Simulation summary

Calculations on a Si atom occupying a Zr lattice site neighboring a Si atom occupying a Zr lattice site in monoclinic zirconia (charge -1, spin 1/2, about C1 symmetry, nucleus: Zr with 7 O at 2.02 to 2.29 Å, 3.26 Å from the atom with the most spin) with DFT-HSE06 (remark: hardly checked against measurements for such a metal; this charge is never the stable one; much of the isotropic part may be the PAW potential's error; the isotropic part is numerically unsure by about 3 MHz; the orbital term is left out, and may be large; the isotropic part lacks core polarization) yield an isotropic ⁹¹Zr hyperfine coupling a of 19.7 MHz.
With LAK ΔSCF on r2SCAN geometries, we obtain for an O atom (neighbours In at 2.22 Å (which has 6 O), In at 2.22 Å (5 O), In at 2.25 Å (6 O), In at 2.29 Å (5 O); 2.43 Å from the defect) at an O vacancy (charge +2; the missing O was bonded to 3 In; nearest metals In at 2.3 Å, In at 2.4 Å, In at 2.4 Å, In at 3.2 Å and In at 3.5 Å) in amorphous ternary oxide containing indium and zinc in a mole ratio of 5 to 1 (remark: not checked against measurements; a learned potential made the glass; without the cell's charged background, about 0.2 eV higher per unit of positive charge) a core-level O 1s binding-energy shift (relative to its element's mean in the defect-free film) of 0.34 eV.
With DFT-HSE06, we obtain for one Si atom replacing C in the vicinity of the SiO2/4H-SiC(1-100) interface (at a depth of 5.6 Å in the 4H-SiC from interface 1, site bound to 4 Si) (remark: one site in one model) a net spin moment (charge state +1) of 1 μB, a length of the Si atom's shortest bond, to Si (charge state +1) of 2.149 Å, an intrinsic atomic orbital (IAO) charge of the Si atom (charge state +1) of -0.11 e and a largest Hirshfeld spin of one atom, on Si (charge state +1) of 0.24 μB.
Calculations on a Ti atom occupying an Al lattice site neighboring a Sc atom occupying an Al lattice site in w-aluminum nitride (charge 0, spin 1/2, about Cs symmetry, nucleus: N with 2 Al at 1.85 Å, 1 Sc at 2.03 Å and 1 Ti at 2.03 Å, 2.03 Å from the atom with the most spin) with DD-PBE0 on HSE06 geometries yield an isotropic ¹⁴N hyperfine coupling a of -3.13 MHz, an axial ¹⁴N hyperfine coupling b (A∥ = a + 2b) of 1.50 MHz, a quadrupole coupling eQVzz/h of ¹⁴N of -1.08 MHz and a net spin on the atom (in its Voronoi cell) of 0.032 electrons.
With binary-encounter-Bethe (BEB) theory on G0W0 levels//ωB97X-D3(BJ), we obtain for gaseous AlH2Br (name: bromodihydridoaluminium) (remark: this method missed its lab check) a peak total electron-impact ionization cross section of 8.31 Å².
With HSE06-D3//r2SCAN+rVV10, we obtain for MoCl5 adsorbed on amorphous Al2O3 with 7.2 F per nm² (coverage 0.90 per nm², intact) (remark: not checked against measurements; one small patch, and a learned potential made the glass; the surface is metastable, as it has a lower form; at best metastable, as a reacted form is lower in r2SCAN+rVV10) an adsorption energy (negative if bound) of -1.54 eV.
With RPBE, we obtain for magnesium at the Σ3 (111)[1-10] symmetric tilt grain boundary in fcc rhodium (Γ = 1/0.75 atoms/nm²) (remark: only its sign in r2SCAN was checked against measurements) a Rice-Wang change in the work of separation per solute atom (negative if embrittling) (solute at its most stable site on either fracture surface) of -0.46 eV.
With LAK on r2SCAN geometries, we obtain for a Ga atom (bonded to 4 O; 3.81 Å from the defect) at interstitial H (charge +1; as a hydroxyl; nearest metals Ga at 2.3 Å, Ga at 2.4 Å, Ga at 2.6 Å, Zn at 2.6 Å and Zn at 3.0 Å) in amorphous ternary oxide containing gallium and zinc in a mole ratio of 2 to 1 (remark: such values missed their lab check; a learned potential made the glass) a quadrupole coupling C_Q of ⁷¹Ga of 19.2 MHz.
With rev-vdW-DF2, we obtain for an ordered monolayer of the thiol C6H5F9S (R-SH → RS* + ½ H2, R = 1H,1H,2H,2H-perfluorohexyl) on clean RuAl(110) (packing density 2.28 molecules/nm², 2 per supercell) (remark: r2SCAN+rVV10's magnetism here may be an artefact) a number of gauche bonds in the tails of 0 per cell, a mean number of bonds to the surface of 2 per molecule and a mean bond length from the molecule's S to the surface's Ru of 2.33 Å.
With r2SCAN-D4/SMD//B3LYP-D4 with no outer waters and a literature proton hydration energy, we obtain for [Pt(OH)4(H2O)2](aq) + NO3⁻(aq) + H⁺(aq) ⇌ [Pt(NO3)(OH)3(H2O)2](aq) + H2O (ligand, in any protonation state: nitrate) (remark: not checked against measurements, and ωB97M-V/SMD's mean absolute error on binding constants is 9.3 log units) a log10 of the equilibrium constant at 25 °C of 5.5.
With ωB97M-V with measured sublimation enthalpies, we obtain for the reaction Cu(P(CH3)3)Cp(g) + 1/2 chd(g) → Cu(s) + 1/2 C6H6(g) + CpH(g) + P(CH3)3(g) (chd: 1,3-cyclohexadiene) (remark: this method missed its lab check) a reaction enthalpy at 298 K of -0.36 eV.
Calculations on the band of the Si-N stretch of NH2 bonded to Si (3 modes per cell) at the reacting site before the step N-H* + HfCp(NMe2)3 → N-Hf(C5H5)(NMe2)2* + HNMe2 on (0001) face of beta-Si3N4 carrying 6.0 NH2 sites and 6.0 NH sites per nm² (slab model with a cell area of 1.5 nm²) with DFT-PBEsol (remark: such values missed their lab check in r2SCAN+rVV10) yield a harmonic wavenumber (intensity-weighted mean) of 827 cm-1.
Calculations on interstitial hydrogen in amorphous indium tungsten zinc oxide (In:W:Zn = 3:1:2) (independent structural model 2 with 155 atoms) with DFT-r2SCAN (remark: a learned potential made the glass; not checked against measurements) yield a mean energy over all O sites, relative to the most stable form found (charge +1) of 0.62 eV and a standard deviation of the energy over all O sites (charge +1) of 0.35 eV.
Calculations on the etch step (*N)(*O)2Si(NH2) + HF(g) + HF(g) → (*N)(*O)SiF(NH2) + *OH + HF(g) (HF breaking the Si-O back bond, with a second HF as the proton's relay) on amorphous Si2N2O terminated with 1.7 NH2, 3.4 OH and 3.4 NH groups per nm² (at the Si atom initially bonded to two O (1.63, 1.64 Å) and two N (1.71, 1.72 Å), 1.63 Å bond cleaved, 1.18 nm² surface cell) with RPBE//r2SCAN+rVV10 (remark: not checked against measurements; a better way to the gas may need less; its edge-sharing tetrahedra may be unusually reactive; one patch of a glass that a learned potential made; one site of one small amorphous model; the surface is metastable, as it has a lower form) yield a desorption energy of the gaseous product of 0.27 eV.
Calculations on an unsupported (010) nanosheet comprising 6 cationic layers of orthorhombic Pca21-Hf0.5Zr0.5O2 (polarization along the c axis, alternating Hf/Zr layers, coverage of 2 H2O per 27 Å² on each surface) with r2SCAN+rVV10 (remark: not checked against measurements) yield an energy relative to the bulk monoclinic (P21/c) phase and free H2O at 0 K of 2.1 meV per cation.
Calculations on a missing O atom neighboring a F atom occupying an O lattice site in zircon-type ZrSiO4 (charge -2, spin 1/2, about Cs symmetry, nucleus: Si with 2 O at 1.73 Å and 1 Zr at 2.52 Å, 2.52 Å from the atom with the most spin) with DFT-HSE06 yield a net spin on the atom (in its Voronoi cell) of 0.176 electrons, a net s spin on the atom (in its PAW sphere) of -0.008 electrons, a net p spin on the atom (in its PAW sphere) of 0.027 electrons and a net d spin on the atom (in its PAW sphere) of 0.017 electrons.
Calculations on B on Ga's site next to a vacancy of Ga in wurtzite GaN [P63mc] (charge -1, C1 symmetry, local vibrational mode: the 6th highest of 6 found about its light atoms, mostly of atoms other than the defect's B, in a phonon gap) with DFT-r2SCAN (remark: its lab check passed, but had no case like this) yield a harmonic wavenumber of 359 cm-1, a harmonic wavenumber (¹⁰B in place of ¹¹B at the defect's B) of 360 cm-1 and a harmonic wavenumber (¹⁵N in place of ¹⁴N at an N 1.59 Å from the defect's B) of 353 cm-1.
Calculations on 1L CuInP2Se6 (CuInP2S6 prototype) (Pup state at a biaxial strain of -1%, relaxed from a polar geometry) with r2SCAN+rVV10 (remark: not checked against measurements) yield a shortest In-Se distance (In with 6 neighbors) of 2.70 Å, a longest In-Se distance (In with 6 neighbors) of 2.84 Å and a Cu-Se distance (Cu with 3 neighbors) of 2.33 Å.
Calculations on substitutional Pd on the Si site at the 90° Shockley partial dislocation in cubic silicon [Fd-3m, no. 227] (Burgers vector 1/6⟨112⟩, line along ⟨110⟩, glide plane (111), core structure: glide set, with the double-period reconstruction, one defect per 15.4 Å of line) with HSE06 on r2SCAN geometries (remark: not checked against measurements) yield a transition level above the bulk valence band (0/-1, in the bulk) of 0.87 eV.
With r2SCAN on r2SCAN+rVV10 geometries, we obtain for the reaction Si-Si + H2S → Si-SH + H-Si of one molecule with one Si-Si bond in hydrogenated amorphous silicon, with 10% H (modelled as H12Si108) (at one 2.39 Å bond picked for a low transition state, with the attacked Si bonded to 4 Si, and the leaving Si to 4 Si at angles of 94°, 120° and 124° to the bond) (remark: barely checked against measurements; a learned potential made the glass; other bonds change too; probably about 0.2 eV too low, to judge by coupled cluster on molecules) an activation barrier (from the molecule's lowest state beside the bond) of 0.78 eV.
With r2SCAN+rVV10, we obtain for a ferroelectric Pca2_1 Hf0.5Zr0.5O2(001) film sandwiched between Ti-terminated TiN(111) electrodes under short-circuit conditions (8 cation planes thick, ordered alloy, rock-salt TiN strained to fit the film, abrupt single-domain model, polarization counted from cubic fluorite, polarized from bottom to top, with one added O atom between cation planes 1 and 2 from the bottom, one per 79 Å², neutral cell, planes counted from the interface that the polarization points away from) (remark: not checked against measurements; the film became distorted at an interface) a defect-induced band shift relative to the Fermi level in cation plane 1 of 0.18 eV, a defect-induced band shift relative to the Fermi level in cation plane 2 of 0.41 eV, a defect-induced band shift relative to the Fermi level in cation plane 3 of 0.43 eV, a defect-induced band shift relative to the Fermi level in cation plane 4 of 0.45 eV, a defect-induced band shift relative to the Fermi level in cation plane 5 of 0.34 eV and a defect-induced band shift relative to the Fermi level in cation plane 6 of 0.20 eV.
Calculations on an O atom (neighbours Ga at 1.86 Å (which has 4 O), Ga at 1.94 Å (5 O), Zn at 2.05 Å (4 O), Zn at 2.17 Å (4 O); 2.48 Å from the defect) at an O vacancy holding one H (charge -1; as H on metal; the missing O was bonded to 3 Ga and 1 Zn; nearest metals Ga at 1.5 Å, Ga at 1.8 Å, Zn at 2.2 Å, Ga at 2.4 Å and Zn at 3.4 Å) in amorphous mixed oxide of indium, gallium and zinc in the atomic proportions 1:4:1 with LAK ΔSCF on r2SCAN geometries (remark: not checked against measurements; a learned potential made the glass; it may ionize in a larger cell; metals trap two of the electrons, and in HSE06 such forms are almost never as stable as charge +1; without the cell's charged background, about 0.2 eV higher per unit of positive charge) yield a core-level O 1s binding-energy shift (relative to its element's mean in the defect-free film) of -0.19 eV.
With r2SCAN+rVV10, we obtain for (CO)_S defect in isolated 1L 1T-HfS2 (remark: such values missed their lab check) a transition level above valence band (-1/-2) of 1.36 eV, a transition level below conduction band (-1/-2) of 0.27 eV and a transition level relative to the vacuum level (-1/-2) of -5.35 eV.
Calculations on the Ru/o-HfO2/Ru stack in short circuit ((111)-oriented Pca2_1 film, (0001)-oriented metal) (6 cation planes thick, hcp Ru strained to fit the film, abrupt single-domain model, polarization counted from cubic fluorite, with 1/2 O removed for each outermost cation at its top interface, polarized away from the top interface) with LDA on r2SCAN+rVV10 geometries (remark: not checked against measurements) yield a shift of the top interface's electron barrier from the stoichiometric interface's of -0.17 eV.
With DD-r2SCAN, we obtain for an Y atom occupying a Ge lattice site neighboring an Y atom occupying a Ge lattice site in hexagonal germanium dioxide (lowest formation energy configuration for each q) (remark: depends on the cell's size; not checked against measurements) a lowest principal value of the elastic dipole (positive if it expands the crystal) (charge 0) of -0.9 eV, a middle principal value of the elastic dipole (positive if it expands the crystal) (charge 0) of 5.4 eV and a highest principal value of the elastic dipole (positive if it expands the crystal) (charge 0) of 10.8 eV.
Calculations on an interstitial H atom neighboring an interstitial H atom in cubic scandium oxide (charge 0, atom: O with 4 Sc at 2.07 to 2.17 Å, 2.2 Å from the defect) with DFT-r2SCAN yield a Bader charge of O (ground state) of -1.37 e and a change in the Bader charge of O (from the perfect crystal) of 0.01 e.
With BEEF-vdW on rescaled rev-vdW-DF2 geometries, we obtain for one Ir dopant at a first-layer W lattice site of the W(100) slab (remark: the same calculation in rev-vdW-DF2 missed its lab check on pure metals) a substitution energy (Ir taken from solid Ir, W returned to solid W) of -1.12 eV and a segregation energy (from the like site 4.6 Å deep, negative if this site is favored) of -1.64 eV.
Calculations on the band of the Ga-O stretch of OH bonded to Ga (one mode per cell) at the reacting site after the step O-H* + O-ZnEt* → (O)2Zn* + C2H6 (earlier: ZnEt2 binds at O-H and loses Et as C2H6) on amorphous InGaZnO4 surface carrying 6.9 × 10¹⁴ OH/cm² (slab model with a cell area of 1.2 nm²) with r2SCAN+rVV10 (remark: such values missed their lab check in r2SCAN+rVV10; one small patch, and a learned potential made the glass; the product may have lower forms) yield a harmonic wavenumber of 613 cm-1.
Calculations on Mn on Ti's site in tetragonal SrTiO3 [I4/mcm] (charge -1, spin 2, about C1 symmetry, nucleus: O with 1 Ti at 1.83 Å, 1 Mn at 2.09 Å and 4 Sr at 2.65 to 2.82 Å, 2.09 Å from the atom with the most spin, mean of 2 alike) with r2SCAN on HSE06 geometries (remark: some of the distortion may be the host's own; in a test radical the isotropic part was over 25% off the all-electron value) yield an isotropic ¹⁷O hyperfine coupling a of -17.9 MHz and an axial ¹⁷O hyperfine coupling b (A∥ = a + 2b) of -1.85 MHz.
Calculations on Si on W's site in amorphous W39Si23N38 (mean over sites) with PBEsol on r2SCAN geometries (remark: not checked against measurements; a learned potential made the glass; sites were chosen for an easy hop of the host's atom) yield a barrier to hop into a neighbouring W vacancy of 0.64 eV.
Calculations on MoCl4* → MoCl3* + Cl* on Mo(110) precovered with 3.6 C2H5/nm² (periodic surface cell of 1.12 square nanometres) with harmonic transition-state theory on optB88-vdW//rev-vdW-DF2 (remark: the same calculation in rev-vdW-DF2 missed its lab check on clean surfaces' barriers; it may split as it lands; may be too fast, as any rise to the separated fragments isn't counted; further bonds break past the saddle) yield a log10 of the forward rate constant in s⁻¹ (200 °C) of 12.1, a log10 of the forward rate constant in s⁻¹ (300 °C) of 12.3 and a log10 of the forward rate constant in s⁻¹ (400 °C) of 12.4.
With DFT-r2SCAN, we obtain for a Si atom occupying an In lattice site neighboring a Cd atom occupying an In lattice site in ZB indium phosphide (charge 0, Cs symmetry, local vibrational mode: the 8th highest of 8 found about its light atoms, in a phonon gap) (remark: further local modes may be missing) a share of the mode's kinetic energy (on the defect's Si) of 0.24, a share of the mode's kinetic energy (on a P 2.28 Å from the defect's Si) of 0.19, a share of the mode's kinetic energy (on a P 2.31 Å from the defect's Si) of 0.18, a share of the mode's kinetic energy (on a nearby In) of 0.07, a share of the mode's kinetic energy (on a nearby Cd) of 0.04 and a share of the mode's kinetic energy (on a P 2.32 Å from the defect's Si, the higher in share of 2 such) of 0.03.